Task: estimate the band alignment (HSE06, as a correction to r2SCAN+rVV10) result for the (40-41) surface of Be6CdH12 (space group R-3) (against: Si).
Answer: CBO vs Si (HSE06, most stable facet) 2.29 eV, VBO relative to Si (HSE06, lowest-energy facet, positive for a VBM below that of Si) -0.19 eV and min(CBO, VBO) vs. Si (HSE06) -0.19 eV

Task: estimate the band alignment (HSE06, as a correction to r2SCAN+rVV10) result for the (010) surface plane of orthorhombic MgTbCsTe3 (space group Cmcm, orthorhombic) (against: Si) (remark: 4f levels left out).
Answer: CBO vs Si (HSE06, most stable facet) 3.24 eV, VBO relative to Si (HSE06, lowest-energy facet, positive for a VBM below that of Si) -2.03 eV and min(CBO, VBO) vs. Si (HSE06) -2.03 eV